Formula, Space group, Case, Theory, Ionization potential [eV]
B1 Cl20 Cs3 Zr7, R-3c, "(0001) surface, terminated by 5 Cl (out of ZrCl12), with 3 Zr, Cs3BCl6, Cl, 3 Zr and ZrCl12 beneath, from the bulk band edges", HSE06 hybrid DFT, 5.71
Ba1 In2 P2, P2_1/m, "(10-1) surface, In-terminated, with 2 P beneath, from the bulk band edges", r2SCAN+rVV10, 3.70